1. atomic F adsorbed on bare TiN(100), coverage 0.86 per nm²: RPBE min. d(F–Ti), adsorbate F to surface Ti 1.85 angstrom